According to HSE06-D3(BJ)//r2SCAN+rVV10, the reaction Ru(tmm)(CO)3 → Ru(tmm)(CO)2* + CO (Ru(tmm)(CO)3 = tricarbonyl(trimethylenemethane)ruthenium) at a full inhibitor layer of pivalic acid (bound by tBuCOOH + OH* → C5H9O2* + H2O; 0.7 per nm²) on SiOCH, modeled as methylated amorphous SiO2 with 2.8 Si-CH3 and 1.4 OH per nm² (surface cell area 1.45 nm²) (remark: not checked against measurements; a spectator ligand has slipped on or left its metal; from a constrained structure, not a true saddle; one patch of a glass that a learned potential made; the constraint may raise the top; the slab may have a lower form; the true top may be higher) has a TS energy relative to separated reactants of 1.77 eV, an activation barrier relative to the adsorbed state of 2.40 eV and a transition-state destabilization by the inhibitor (positive if raised), inhibited minus uninhibited surface at their respective best sites of 0.62 eV.
At the r2SCAN+rVV10 level, the reaction Si-CH3 + NH3 → Si-NH2 + CH4 of one molecule with one Si-CH3 bond in hydrogenated amorphous silicon carbide (SiC:H) with 42% H (modelled as Si40C44H60) (at one 1.87 Å bond picked for a low transition state, with the attacked Si bonded to 1 H and 3 C, and the leaving C to 3 H and 1 Si at angles of 107°, 112° and 114° to the bond) (remark: barely checked against measurements; the glass is a bond-switching model; probably about 0.2 eV too low, to judge by coupled cluster on molecules) shows a transition state energy ETS (referenced to the free gas and pristine glass) of 1.78 eV and a barrier to reaction from the molecule's energetically most favourable state beside the bond of 1.87 eV.
According to optB88-vdW//r2SCAN+rVV10, the reaction [C5H7O2]* + Mo(NMe2)4 → NMe2* + [C5H7O2]Mo(NMe2)3 (Mo(NMe2)4 = tetrakis(dimethylamido)molybdenum) at a full inhibitor layer of acetylacetone (enol) (bound by Hacac + NH2* → C5H7O2* + NH3; 3.4 per nm²) on NH2/NH-terminated amorphous Si3N4 (4.3 NH2/nm², 4.3 NH/nm²) (surface cell area 1.16 nm²) (remark: not checked against measurements; from a constrained structure, not a true saddle; its edge-sharing tetrahedra may be unusually reactive; one patch of a glass that a learned potential made; the slab has a lower form) has a TS energy relative to separated reactants of 4.34 eV and an activation barrier relative to the adsorbed state of 5.49 eV.
At the rev-vdW-DF2//r2SCAN+rVV10 level, the reaction MoO2Cl2 → MoO2Cl2* (between the inhibitors) at a full inhibitor layer of bis(dimethylamino)dimethylsilane (bound by SiMe2(NMe2)2 → SiC6H17N2* + ½ H2; 1.9 per nm²) on clean ruthenium (0001) surface (surface cell area 1.57 nm²) (remark: not checked against measurements; the inhibitors move aside, over an unknown barrier; the top may be a constrained point on the way into the layer) shows a TS energy relative to separated reactants of -0.65 eV.
According to r2SCAN+rVV10, the reaction Hf(NMe2)4 → Hf(NMe2)3* + NMe2* (Hf(NMe2)4 = tetrakis(dimethylamido)hafnium) at a full inhibitor layer of acetylacetone (enol) (bound by Hacac → C5H7O2* + ½ H2; 2.7 per nm²) on clean tungsten (110) surface (surface cell area 1.48 nm²) (remark: not checked against measurements; an unconfirmed saddle; the inhibitors move aside, over an unknown barrier) has a TS energy relative to separated reactants of 1.17 eV, an activation barrier relative to the adsorbed state of 1.96 eV and a transition-state destabilization by the inhibitor (positive if raised), inhibited minus uninhibited surface at their respective best sites of 4.76 eV.
At the rev-vdW-DF2//r2SCAN+rVV10 level, the reaction Mo(MeCp)(CO)2(NO) → Mo(MeCp)(CO)2(NO)* (between the inhibitors; Mo(MeCp)(CO)2(NO) = dicarbonyl(methylcyclopentadienyl)(nitrosyl)molybdenum) at a full inhibitor layer of acetylacetone (enol) (bound by Hacac → C5H7O2* + ½ H2; 3.4 per nm²), less one molecule per cell, on clean TiN(100) (surface cell area 1.78 nm²) (remark: not checked against measurements; the top may be a constrained point on the way into the layer) shows a TS energy relative to separated reactants of 0.30 eV and an activation barrier relative to the adsorbed state of 0.75 eV.
At the optB88-vdW//r2SCAN+rVV10 level, the reaction O-H* + TiCl4 → O-TiCl3* + HCl on OH-terminated amorphous TiO2 (4.1 OH nm⁻²) (surface cell area 1.46 nm²) (remark: r2SCAN+rVV10 missed its lab check on barriers; a higher saddle may lie on the way; one patch of a glass that a learned potential made) shows a TS energy relative to separated reactants of -1.00 eV.
At the r2SCAN+rVV10 level, the reaction [C6H5N]H* + Hf(NMe2)4 → [C6H5N]Hf(NMe2)3* + HNMe2 (Hf(NMe2)4 = tetrakis(dimethylamido)hafnium) at a full inhibitor layer of aniline (bound by aniline + OH* → C6H6N* + H2O; 4.2 per nm²), less one molecule per cell, on OH-terminated amorphous HfO2 (6.7 OH nm⁻²) (surface cell area 1.19 nm²) (remark: not checked against measurements; one patch of a glass that a learned potential made) shows a TS energy relative to separated reactants of 0.45 eV, an activation barrier relative to the adsorbed state of 1.38 eV, a ΔE, separated reactants → adsorbed products of -0.03 eV and a net reaction energy with reactants and products at infinite separation of -0.10 eV.
At the r2SCAN+rVV10 level, the reaction B-O + HF → B-F + H-O of one molecule with one B-O bond in BPSG dielectric containing three boron and two phosphorus atoms per 14 silicon atoms (represented by Si28B6P4O75) (attack on B in one BO3 unit, breaking a representative 1.35 Å bond to the O that bridges 1 B and 1 Si at 142°) (remark: barely checked against measurements; the glass is a bond-switching model; probably about 0.2 eV too low, to judge by coupled cluster on molecules; the highest of 2 saddles) shows a transition state energy ETS (referenced to the free gas and pristine glass) of 0.74 eV and a barrier to reaction from the molecule's energetically most favourable state beside the bond of 1.20 eV.
According to HSE06-D3(BJ)//r2SCAN+rVV10, the reaction [C2H5O]* + Ru(EtCp)2 → EtCp* + [C2H5O]Ru(EtCp) (Ru(EtCp)2 = bis(ethylcyclopentadienyl)ruthenium) at a full inhibitor layer of ethanol (bound by EtOH + OH* → C2H5O* + H2O; 5.6 per nm²), less one molecule per cell, on Cu2O(100) with 5.6 bridging OH per nm² (a model of copper's native oxide) (1.43 nm² cell) (remark: not checked against measurements; from a constrained structure, not a true saddle) has a TS energy relative to separated reactants of 4.22 eV and an activation barrier relative to the adsorbed state of 5.01 eV.
At the rev-vdW-DF2//r2SCAN+rVV10 level, the reaction [C2H3O2]* + WF6 → F* + [C2H3O2]WF5* at a full inhibitor layer of acetic acid (bound by AcOH + OH* → C2H3O2* + H2O; 5.4 per nm²), less one molecule per cell, on OH-terminated amorphous Al2O3 (7.2 OH nm⁻²) (surface cell area 1.11 nm²) (remark: not checked against measurements; one patch of a glass that a learned potential made; the reference layer relaxed to a lower form; the slab has a lower form) shows a TS energy relative to separated reactants of 0.33 eV, an activation barrier relative to the adsorbed state of 0.71 eV and a ΔE, separated reactants → adsorbed products of 0.11 eV.